DFT results

When the reaction Ru(acac)3* → Ru(CH3C(O)CC(CH3)O)(acac)2* + H* on Al-terminated RuAl(100) (acac: acetylacetonate) is calculated with rev-vdW-DF2 (remark: this method puts whole depositions too far uphill; close to its periodic image, so may depend on the cell's size), the ΔEr (each adsorbed species calculated separately) is -2.51 eV.
We ran DFT (r2SCAN) on interstitial B at the Σ3 (112)[1-10] symmetric tilt grain boundary in L12 Al3Sc (one solute atom per 1.64 nm²) (remark: not checked against measurements) and found that its segregation energy of the most favorable segregation site, with respect to an interstitial site in bulk Al3Sc (negative for binding) is -1.20 eV.